Computed values

HSE06 on r2SCAN geometries run on amorphous InGaZnO4 (cooled at 3 K/ps), Zn atom (bonded to 4 O; 3.57 Å from the defect) at an O vacancy (charge 0; the missing O was bonded to 2 In and 1 Zn; nearest metals Zn at 1.6 Å, In at 1.9 Å, In at 1.9 Å, Ga at 3.3 Å and Zn at 3.6 Å) (remark: such values missed their lab check; a learned potential made the glass) finished: quadrupole coupling C_Q of ⁶⁷Zn = -24.5 MHz